First-principles data

AM05 run on Ir2NiCuAl4 in Amm2, #38 finished: density of states within about 0.2 eV of the Fermi level = 0.311 states/eV per atom
PBEsol run on Gd2BiO2 in I4/mmm, #139, applied [001]–[100] shear of +1.5% finished: density of states within about 0.2 eV of the Fermi level = 0.140 states/eV per atom, spin polarisation near the Fermi level = -10.68 %, largest spin moment on one atom = 6.830 μB, energy relative to the unstrained cell = 0.367 meV/atom, shear stress = 0.388 GPa
PBEsol run on Pt6SiSb in P4/mmm, #123 finished: density of states within about 0.2 eV of the Fermi level = 0.650 states/eV per atom
r²SCAN run on ordered Sr0.5Ca0.5Se2 in C2/m, #12 finished: density of states within about 0.2 eV of the Fermi level = 0.426 states/eV per atom, shear modulus (Hill average) = 13.66 GPa, Young's modulus (Hill average) = 37.33 GPa, Poisson's ratio (Hill average) = 0.367, longitudinal speed of sound in a polycrystal = 3.876 km/s, transverse speed of sound in a polycrystal = 1.778 km/s
BLYP run on Sc3HfCd4 in P4/mmm, #123 finished: density of states within about 0.2 eV of the Fermi level = 1.163 states/eV per atom
r²SCAN run on Ti2HfS4Se2 in Cm, at 8 GPa finished: density of states within about 0.2 eV of the Fermi level = 0.138 states/eV per atom
LDA run on CoNiW2P4 in P-3m1, #164 finished: density of states within about 0.2 eV of the Fermi level = 0.309 states/eV per atom
MS-PBEl run on Ti4FeRh in P4/mmm, #123, ε_[110] = -1%, uniaxial finished: density of states within about 0.2 eV of the Fermi level = 0.777 states/eV per atom, energy relative to the unstrained cell = 1.439 meV/atom, uniaxial stress, positive in tension = -1.837 GPa